Calculations on bis(ethylcyclopentadienyl)ruthenium adsorbed on a full inhibitor layer of diethyl sulfide (bound by Et2S → C2H5S* + C2H5*; 2.5 per nm²) on clean Ru(0001) (lateral cell area: 1.57 nm²) with r2SCAN+rVV10 (remark: not checked against measurements) yield an adsorption energy for molecular (undissociated) adsorption, negative if favorable of -0.80 eV.
Calculations on tricarbonyl(trimethylenemethane)ruthenium adsorbed on a full inhibitor layer of butyl(dimethylamino)dimethylsilane (bound by SiMe2(nBu)(NMe2) + H* → SiC6H15* + C2H7N; 0.7 per nm²) on methylated amorphous SiO$_2$ as a model for SiOCH, with 2.8 Si–CH$_3$ nm⁻² and 1.4 OH nm⁻² (lateral cell area: 1.45 nm²) with optB88-vdW//r2SCAN+rVV10 (remark: not checked against measurements; one patch of a glass that a learned potential made; the slab may have a lower form) yield an adsorption energy for molecular (undissociated) adsorption, negative if favorable of -0.83 eV.
Calculations on RuO4 adsorbed on a full inhibitor layer of hexafluoroacetylacetone (enol) (bound by Hhfac + NH2* → C5HO2F6* + NH3; 1.7 per nm²) on a-Si$_3$N$_4$ with 4.3 NH$_2$/nm² and 4.3 NH/nm² (lateral cell area: 1.16 nm²) with r2SCAN+rVV10 (remark: not checked against measurements; one patch of a glass that a learned potential made; the slab has a lower form) yield an adsorption energy for molecular (undissociated) adsorption, negative if favorable of -0.49 eV.
Calculations on HfCl4 adsorbed on a full inhibitor layer of (dimethylamino)dimethyl(octyl)silane (bound by SiMe2(nOct)(NMe2) → SiC11H26N* + CH3*; 1.3 per nm²) on bare W(110) (1.48 nm² cell) with rev-vdW-DF2//r2SCAN+rVV10 (remark: not checked against measurements; it binds more strongly between the inhibitors) yield an adsorption energy for molecular (undissociated) adsorption, negative if favorable of -0.48 eV.
With HSE06-D3(BJ)//r2SCAN+rVV10, we obtain for Mo(CO)6 adsorbed on a full inhibitor layer of 1,2,4-triazole (bound by triazole + OH* → C2H2N3* + H2O; 2.7 per nm²), less one molecule per cell, on a-Al$_2$O$_3$ with a surface OH coverage of 7.2 per nm² (lateral cell area: 1.11 nm²) (remark: not checked against measurements; one patch of a glass that a learned potential made; the slab has a lower form) an adsorption energy for molecular (undissociated) adsorption, negative if favorable of -0.67 eV.